Density: calculated and measured

La2GeS5 (P21/c)
- calculated, r2SCAN+rVV10: 4.14 g/cm³
- calculated, r²SCAN: 4.41 g/cm³
- lab: 4.55 g/cm³ (monoclinic, La2GeS5 type, X-ray density)
- lab: 4.45 g/cm³ (monoclinic)

Sr2YCu2GaO7 (Ima2)
- calculated, r²SCAN: 5.67 g/cm³
- lab: 5.678 g/cm³ (single crystal, 153 K, X-ray density, single-crystal X-ray diffraction)

Sb2Te3 (R-3m)
- calculated, GGA-PBEsol: 6.6 g/cm³
- calculated, DFT-LDA: 6.77 g/cm³
- calculated, r2SCAN+rVV10: 6.67 g/cm³
- lab: 6.51 g/cm³ (tetradymite structure, from X-ray cell)

LuI3 (R-3)
- calculated, GGA-PBE: 4.75 g/cm³
- calculated, HSE06+D3: 6 g/cm³
- calculated, r2SCAN+D4: 5.52 g/cm³
- lab: 5.68 g/cm³
- lab: 5.6 g/cm³ (BiI3 type, single crystal)